Calculated properties

1. Be₆Hg₂MgZn₃Te₁₂ (space group No. 8): r²SCAN cell volume per atom 27.0 Å^3/atom
2. NbW4Mo2 (space group Fmm2), (100) surface, 7.9 Å film: PET-OMAD-S (machine-learned potential) surface energy γ 3.81 J/m²
3. zircon-type LuVO₄ (100) (space group No. 141), d_slab = 7.0 Å: r²SCAN ionization energy 7.74 eV
4. MgCd₂Cl₆, nanosheet: DFT-LDA electron affinity χ 4.21 eV